Simulation summary

HSE06 hybrid DFT predicts that calcium pyrovanadate (space group C2/m, no. 12) has an optical permittivity ε_opt of 3.25, a lowest zone-center optical phonon frequency of 121 cm-1 and a maximum zone-center phonon frequency with LO-TO splitting of 1011 cm-1.
HSE06 hybrid DFT predicts that gamma-bismuth stannate has a calculated smallest direct band-gap energy E_g,dir of 4.23 eV.
r2SCAN meta-GGA predicts that Rb3AuPb4 (space group Pmmn) has a formation energy E_f of the most favorable swap defect between two different elements of 1.20 eV.
r2SCAN meta-GGA predicts that the (20-21) surface of BaGe4O9 (space group P321) has a surface energy σ of 1.17 J/m^2.
r2SCAN+rVV10 gives a neutral Zn vacancy in Zn5SeS4 (space group R3m) (remark: unsure) a change in total cell magnetization due to one vacancy of 0.00 Bohr magnetons.
HSE06, as a correction to r2SCAN+rVV10 predicts that the (001) surface of Ti3SnO8 (space group P2) has an E_vac − E_VBM (HSE06) of 8.25 eV and an EA (HSE06) of 4.21 eV.
r2SCAN+rVV10 gives Th2Pd (space group I4/mcm) an elongation of the equilibrium morphology of 1, a flatness of the minimum-surface-energy crystal shape of 1.01, an area-weighted mean surface energy from the Wulff construction of 1.51 J/m^2, a formation energy E_f of 5 nm NPs of -0.200 eV atom⁻¹, an equilibrium crystal shape (ECS) sphericity Ψ of 0.97 and a {001} Wulff area fraction of 4.5 %.
the study of adsorption in HSE06+D4 (starting from r2SCAN+rVV10's structures) predicts that the (0001) surface of AgBiP2Se6 (space group R-3) has a H* adsorption energy ΔE_ads (hybrid DFT, HSE06+D4) of 1.26 eV.
r2SCAN meta-GGA gives CaCu5-type lanthanum pentanickel (21-31) (space group P6/mmm, no. 191) a work function Φ of 3.74 eV. In the lab, LaNi5 (phase not stated) shows a work function of 3.47 eV (1200 to 1450 K, thermionic, at maximum emission current, thermionic emission).
an optimally tuned hybrid gives CsTmCdTe3 (space group Cmcm) (remark: 4f levels left out) a calculated energy band gap of 2.76 eV. In experiments on it, the band gap is 2.01 eV (orthorhombic).
r2SCANh predicts that SnTi15Sr8Ba8O48 (space group I4mm, no. 107) has a volume per atom of 12.4 A^3/atom.
r2SCAN meta-GGA predicts that Ag2Mg9Ba (101) (space group I41/amd, no. 141) has a surface energy σ of 0.80 J/m^2.
HSE06 hybrid DFT gives GaZnAgSe3 (space group Cm, no. 8) a volume per atom of 24.5 A^3/atom.
r2SCAN+rVV10 gives FeTa2S6 (space group Cm) an exfoliation energy of 22.0 meV Å⁻² and an exfoliation energy E_exf (dispersion term omitted) of 3.81 meV Å⁻².
HSE06 hybrid DFT predicts that MgBa2B6O12 (space group R-3, no. 148) has a calculated smallest direct band-gap energy E_g,dir of 7.41 eV, a D_calc of 3.78 g cm⁻³ and a formation energy with respect to competing phases of 9 meV/atom.
r2SCANh gives Nb3Sb2Te5 (space group I-43m, no. 217) a magnetic moment of 0.00 μB per atom.